At the r2SCAN+rVV10 level, RhTe2 in Pa-3 shows a bulk modulus of 109 GPa.